Computed values

Calculations on a surface Cu atom (bonded to 8 Cu, and to N of the adsorbate; 0.1 Å above the adsorbate-free surface's top heavy atom; one of 4 alike) beside the adsorbed product of the step N2H4 → NH2* + NH2* (N2H4 dissociates at its N-N bond) on bare Cu(100) (coverage 0.99 per nm²) with RPBE ΔSCF on r2SCAN+rVV10 geometries (remark: the product may have lower forms) yield a Cu 2p3/2 core-level binding energy (CLBE, Fermi-level reference, aligned to one measured peak) of 932.42 eV and a Cu 2p3/2 CLS relative to the substrate component of -0.39 eV.